Simulation summary

At the r²SCAN level, GeCr2VS6 in #146 (remark: doubtful: it includes the strain energy of another functional's geometry) shows a formation energy of -0.83 eV/atom.
At the HSE level, CoAuSn4 in #166 (remark: doubtful: it includes the strain energy of another functional's geometry) shows a formation energy of 0.04 eV/atom.
At the HSE level, VB3 in #166 (remark: doubtful: it includes the strain energy of another functional's geometry) shows a formation energy of -0.56 eV/atom.
According to HSE, V2CuPtPd12 in #139 has a formation energy of -0.23 eV/atom.
At the MACE-MPA-0 (machine-learned potential) level, NaScGe2O6 in C2/c shows a formation energy of -2.39 eV/atom.
At the HSE level, LaRhAsF in P4/nmm (remark: doubtful: it includes the strain energy of another functional's geometry) shows a formation energy of -2.25 eV/atom.
According to MACE-MPA-0 (machine-learned potential), Zr6Al2P in #189 has a formation energy of -0.62 eV/atom.
At the HSE level, BaSr2RhO5 in Immm (remark: doubtful: it includes the strain energy of another functional's geometry) shows a formation energy of -2.18 eV/atom.
According to r2SCAN+rVV10+SOC, a sheet of Hf2SnSSe5 in Cm (1 layer) (remark: doubtful: it includes the strain energy of another functional's geometry) has a formation energy of -1.10 eV/atom.
According to MACE-MPA-0 (machine-learned potential), Sc2TiO5 in Cmcm has a formation energy of -3.53 eV/atom.
At the r²SCAN level, HfTiGe in #189 shows a formation energy of -0.76 eV/atom.
According to DFT-LDA, NiCu2Al3 in #123 (remark: doubtful: it includes the strain energy of another functional's geometry) has a formation energy of -0.38 eV/atom.
According to rMS-RPBEl, Y3AgZn2 in #123 (remark: doubtful: it includes the strain energy of another functional's geometry) has a formation energy of -0.38 eV/atom.
At the r²SCAN level, Au2HgSiSTeSe2 in #8 (remark: doubtful: it relaxed to a cell whose proportions differ from the given one's by over 8%) shows a formation energy of -0.19 eV/atom.
At the HSE level, Hf3Zr2CN4 in #107 (remark: doubtful: it includes the strain energy of another functional's geometry) shows a formation energy of -1.66 eV/atom.
According to GGA-PBEsol, HfTiPt2Se8 in #5 (remark: doubtful: it includes the strain energy of another functional's geometry) has a formation energy of -0.75 eV/atom.
According to vdW-DF-cx, BaLa2Co in #160 (remark: doubtful: it includes the strain energy of another functional's geometry) has a formation energy of -0.02 eV/atom.
According to MS1, a sheet of Hf3TaSe4Te4 in Cm (1 layer) (remark: doubtful: it includes the strain energy of another functional's geometry) has a formation energy of -0.92 eV/atom.
At the SevenNet-0 (machine-learned potential) level, K2LiRhF6 in #225 shows a formation energy of -2.40 eV/atom.
According to DFT-LDA, Mg2GeO4 in Pbam (remark: doubtful: it includes the strain energy of another functional's geometry) has a formation energy of -2.65 eV/atom.
At the HSE level, Hf4TaNb3N4 in #107 shows a formation energy of -1.18 eV/atom.
At the SevenNet-0 (machine-learned potential) level, Y8O3N in C222 shows a formation energy of -1.76 eV/atom.
At the HSE level, Mg2TeS5 in C2/c (remark: doubtful: it includes the strain energy of another functional's geometry) shows a formation energy of -0.56 eV/atom.
At the MACE-MPA-0 (machine-learned potential) level, Zr3Ti5Co2Ag6 in #107 shows a formation energy of -0.05 eV/atom.